{"compound": "Rb2CePmS4", "space_group": "P2/m, #10", "method": "r²SCAN+rVV10", "Ce local moment (Pm 4f moments not included) [Bohr magnetons]": 0.99}